DFT results

When Mg2Hg3O5 (I4/mmm) is calculated with PBEsol, the lowest optical phonon at the zone centre (negative if imaginary) is -53.43 cm⁻¹. We ran MS1 on RuCu2 (Immm) and found that its volume is 12.2 Å³/atom. When Ga2AlN3 (I-4m2) ([110] axis strained uniaxially by -1.6%) is calculated with WC, the volume is 11.1 Å³/atom. When CsKH4N2 (Pm) is calculated with AFQMC, the cohesive energy is 2.972 eV/atom. When TiVAl6 (P4/mmm) is calculated with r2SCAN-L, the volume is 14.9 Å³/atom. When In3Al2P3As2 (Imm2) is calculated with HSE06, the lattice constant a is 4.098 Å, the lattice constant b is 4.108 Å, the lattice constant c is 29.09 Å, the density is 4.348 g/cm³, the mean distance to the nearest neighbour is 2.491 Å and the shortest distance from P to its first shell of neighbours is 2.409 Å. When RbYSTe (R3m) is calculated with r²SCAN, the density is 4.317 g/cm³, the mean distance to the nearest neighbour is 3.026 Å, the lattice constant a is 4.273 Å, the lattice constant c is 24.37 Å and the mean distance from the Rb site to its 6 nearest neighbours is 3.490 Å. We ran B1WC on Al2B3N5 (Imm2) (under biaxial strain of +2% in the (001) plane) and found that its calculated smallest direct gap is 4.390 eV.